DFT results

Calculations on orthorhombic Hf2N2S [No. 71] with DFT (r2SCAN) yield a shortest Hf–N bond length of 2.12 Å and a shortest Hf–S bond length of 2.65 Å.

Calculations on CaPd2Si2 [I4/mmm] with DFT (r2SCAN) (remark: without LO-TO splitting) yield a highest phonon wavenumber at q = 0 (without LO–TO splitting) of 374 cm⁻¹.

Calculations on p-type conduction in rhombohedral LaAl(BO3)2 [No. 148] with HSE06 with spin–orbit coupling yield a Seebeck coefficient α for a doping density of 1e+18/cm³ at 900 K of 881 uV/K, a Seebeck coefficient α for a doping density of 1e+19/cm³ at 900 K of 683 uV/K, a Seebeck coefficient α for a doping density of 1e+20/cm³ at 900 K of 484 uV/K and a Seebeck coefficient α for a doping density of 1e+21/cm³ at 900 K of 286 uV/K.

With DFT (r2SCAN), we obtain for MgCd2O3 [Cc] a wavenumber of the most intense infrared band of 360 cm⁻¹, an intensity of the strongest infrared line of 573 km/mol, a total integrated IR intensity of 3098 km/mol and a frequency of the highest polar LO mode of 586 cm⁻¹.